DFT results

When the gas-phase dissociative ionization e⁻ + TeH(NMe2) → TeH⁺ + NMe2 + 2 e⁻ is calculated with ωB97M-V//ωB97X-D3(BJ) (remark: not checked against measurements), the thermodynamic energy threshold E_thr at 0 K is 10.68 eV.